Calculated properties

According to HSE06, the Ag$_{2}$Cu$_{5}$(11$\bar{2}$0) surface in #166 (6.7 Å film) (remark: doubtful: it includes the strain energy of another functional's geometry) has a specific surface energy of 1.10 J/m2.
According to LDA, the (11-20) surface of AuIn2SnBi in P3m1 (4.5 Å film) (remark: doubtful: it includes the strain energy of another functional's geometry) has a specific surface energy of 0.55 J/m2.
At the HSE03 level, the (110) surface of SrMgLaIn in F-43m (8.4 Å film) (remark: doubtful: it includes the strain energy of another functional's geometry) shows a specific surface energy of 0.67 J/m2.
At the r2SCAN level, the AgAl$_{4}$Co$_{2}$(11$\bar{2}$0) surface in #166 (4.2 Å film) (remark: doubtful: it includes the strain energy of another functional's geometry) shows a specific surface energy of 1.52 J/m2.
According to HSE06, the alpha-cristobalite GeO$_{2}$(100) surface (5.0 Å film) has a specific surface energy of 0.53 J/m2.
According to r2SCAN, the (11-20) surface of Ca2Cu2AsSb in P-6m2 (6.4 Å film) has a specific surface energy of 1.02 J/m2.
According to r2SCAN, the RhSn(10$\bar{1}$0) surface in #194 (10.1 Å film) has a specific surface energy of 1.21 J/m2.
According to EAM (force field), the MoTa(100) surface in #12 (4.0 Å film) has a specific surface energy of 2.62 J/m2.
At the HSE06 level, the CaPd$_{2}$Sn(10$\bar{1}$0) surface in #194 (7.9 Å film) (remark: doubtful: it includes the strain energy of another functional's geometry) shows a specific surface energy of 1.12 J/m2.
At the HSE06 level, the AuHf$_{4}$Ir(110) surface in #123 (9.1 Å film) (remark: doubtful: it includes the strain energy of another functional's geometry) shows a specific surface energy of 1.92 J/m2.
At the MEAM (force field) level, the Ni$_{5}$Pt(110) surface in #123 (10.9 Å film) shows a specific surface energy of 1.88 J/m2.
At the rVV10 level, the B$_{2}$Ir(100) surface in #59 (7.8 Å film) (remark: doubtful: it includes the strain energy of another functional's geometry) shows a specific surface energy of 2.09 J/m2.